Calculated properties

Compound; System; Theory; Remark; Infrared intensity per cell for polarization perpendicular to the surface [km/mol]
SiO2(101) (α-cristobalite, 4.9 single silanols/nm²); "band of the Si-O stretch of OH bonded to Si (mixed with the bend of OH bonded to Si; motion of the slab's own bonds; 4 modes per cell) at the reacting site before the step O-H* + InMe3 → O-InMe2* + CH4, 1.6 nm² surface cell"; r²SCAN+rVV10; not checked against measurements; 370
bare silicon (001) surface with a 2×1 reconstruction; band of the symmetric Si-Cl stretch of Cl bonded to Si (one mode per cell) at the reacting site after the step SiH2Cl2(g) → SiHCl2* + H* (at the two atoms of one dimer (bare Ge and bare Ge)), 2.4 nm² surface cell; r²SCAN+rVV10; "not checked against measurements; this method's intensities are noisy on Si and Ge, and weak ones by twofold or more; the product may have lower forms"; 40